DFT results

compound  symmetry  case  method  remark  result
ScGa2AlN4  P-42m, #111  -  PET-OMat-S (machine-learned potential)  without LO-TO splitting  ω_max(Γ) 676 cm^-1
Si2GeSn  P-4m2  -2% biaxial strain in the (001) plane  PET-MAD-S 1.6 (machine-learned potential)  -  ΔE vs. the undeformed cell 6.703 meV atom⁻¹; average in-plane normal stress (+ tensile, − compressive) -2.261 GPa
LaAu3SiAl  P2/m, #10  -  r2SCAN+D4  -  DOS within ~0.2 eV of E_F 0.359 states/eV per atom
CsScMo2O8  P-3m1  +1% uniaxial strain along [1-100], other dimensions held  HSEsol  -  calculated min. direct gap 5.065 eV
ZrCo2H4  I41/a  on the lattice of ZrV2H4  GGA-PBE  -  avg. NN distance r_NN 1.755 angstrom; average distance from the Co site to its 4 nearest neighbors 1.723 angstrom
In2GaAlN4  Cm  -  GGA-PBEsol  -  lattice parameter along the a axis 11.14 angstrom; lattice parameter b 3.326 angstrom; cell length c 5.759 angstrom; crystallographic density D_x 6.041 g/cc; avg. NN distance r_NN 1.963 angstrom
NaLi7O4  P-43m, #215  -  GGA-PBEsol  -  electron effective mass m* 0.61 m_e
WRuO4  P-421m, #113  -  r²SCAN  -  cell volume per atom 10.8 Å³ per atom
Hf2ZrTiN4  Cm, #8  (010)-plane biaxial strain: +1.5%  GGA-PBEsol  -  DOS within ~0.2 eV of E_F 0.362 states/eV per atom; ΔE vs. the undeformed cell 8.108 meV atom⁻¹; average in-plane normal stress (+ tensile, − compressive) 7.810 GPa
Cd3ZnTe2Se2  Amm2, #38  uniaxial [001] strain of -1.2%  Stillinger-Weber (force field)  -  cell volume per atom 29.2 Å³ per atom
CsCl-type RuTi  -  -  PET-OMAD-S (machine-learned potential)  -  compression modulus 206 GPa
Ti3Mo4  C2/m, #12  -  GGA-PBE  -  DOS within ~0.2 eV of E_F 1.136 states/eV per atom
BaCaHf2O6  P4/mmm, #123  at the lattice parameters of BaPbHf2O6  GGA-PBEsol  -  electron effective mass m* 0.47 m_e
CoPO4  Pnma  -  r²SCAN  -  net magnetization 0.00 μ_B/atom
Sn7Si  P-43m, #215  -  GFN1-xTB (tight binding)  -  cell volume per atom 32.5 Å³ per atom
Ni2WSb  Fm-3m, #225  -  AM05  doubtful  ΔE_f 0.34 eV per atom
In3P2As  Imm2, #44  uniaxial [100] strain of +4.5%  GFN1-xTB (tight binding)  -  cell volume per atom 27.4 Å³ per atom
cadmium ferrite (CdFe2O4)  I41/amd, #141  (001)-plane biaxial strain: -1%  GGA-PBEsol  -  net magnetization 0.00 μ_B/atom
Zn2Hg6SeSTe6  R3m, #160  -  PET-OMat-S (machine-learned potential)  -  G_H 14.05 GPa; VRH Young's modulus 37.43 GPa; C11 61.03 GPa; C12 28.49 GPa; C13 22.26 GPa; C33 66.38 GPa
fluoroperovskite cesium calcium fluoride  -  -  GGA-PBEsol  -  electron effective mass m* 0.44 m_e
Sn5C3Ge2  R3m, #160  under an applied pressure of 2.5 GPa  MACE-MPA-0 (machine-learned potential)  -  cell volume per atom 20.1 Å³ per atom
Mo4Se3  R-3m, #166  -  DFT-LDA  -  cell volume per atom 16.6 Å³ per atom
Co3NiSi8  Cmmm  -4.5% biaxial strain in the (001) plane  RPBE  -  calculated energy band gap 0.00 eV
MgZnO2  R-3m, #166  uniaxial [0001] strain of +1%  GGA-PBEsol  -  ε_s 16.8